Calculated properties

## amorphous SiO2 with one OH group to six Si (modelled as Si36O75H6), reaction Si-OH + H2 → Si-H + H2O of one molecule with one Si-OH bond, at one 1.6 Å bond picked for a low product, with the attacked Si bonded to 4 O, and the leaving O to 1 H and 1 Si at an angle of 118° to the bond
transition-state theory on r2SCAN+rVV10 results
remark: not checked against measurements; the glass is a bond-switching model; the highest of 2 saddles; no tunnelling or back reaction
log10 of the prefactor in s⁻¹ (including the zero-point term, 25 °C): 8.4
log10 of the rate constant in s⁻¹ (once the molecule is beside the bond, 400 °C): -10.1
log10 of the rate per bond in s⁻¹ (in equilibrium with the gas at 1 bar, 400 °C): -12.0
log10 of the prefactor in s⁻¹ (including the zero-point term, 400 °C): 8.5
log10 of the rate constant in s⁻¹ (once the molecule is beside the bond, 900 °C): -2.3
log10 of the rate per bond in s⁻¹ (in equilibrium with the gas at 1 bar, 900 °C): -4.2